At the DFT (PBEsol) level, Cu4Sn3Bi in Pmm2 shows a DOS within ~0.4 eV of E_F of 0.356 states/eV per atom.

According to r2SCAN meta-GGA, S_O (next to 6 Mg) in magnesium manganese iron oxide Mg₆MnFeO₈ in P4/mmm, no. 123 (1 in 16) (remark: doubtful) has a DOS within ~0.4 eV of E_F of 0.054 states/eV per atom.

At the r2SCAN meta-GGA level, Ta₂IrAl₃ intermetallic in P6₃/mmc, no. 194 shows a DOS within ~0.4 eV of E_F of 0.486 states/eV per atom.

At the optPBE-vdW level, Re_In in indium bismuthide in P4/nmm, no. 129 (25% Re) shows a DOS within ~0.4 eV of E_F of 0.616 states/eV per atom.

According to r2SCAN meta-GGA, SrMgIrO6 in P312 has a DOS within ~0.4 eV of E_F of 0.546 states/eV per atom.

According to HSE06 hybrid DFT, the titanium tantalum niobium phosphide Ti₄TaNbP₂ in Amm2, no. 38 has a DOS within ~0.4 eV of E_F of 0.495 states/eV per atom, a Hill-averaged shear modulus G_H of 99.93 GPa, an isotropic Young's modulus in the Voigt–Reuss–Hill (VRH) scheme of 254.5 GPa, a max. Γ phonon freq. (computed cell) of 425.9 cm^-1, a ΔH_mix relative to Ti₂TaP (Cmcm) and Ti₂NbP (Cmcm) of -0.038 meV/atom and a Poisson's ratio from the Hill-averaged bulk and shear moduli of 0.274.

At the r2SCAN meta-GGA level, rubidium hexachlorotechnetate(IV) in Fm3̄m, no. 225 shows a DOS within ~0.4 eV of E_F of 0.869 states/eV per atom.

At the mBEEF level, famatinite (Cu₃SbS₄) shows a DOS within ~0.4 eV of E_F of 0.230 states/eV per atom.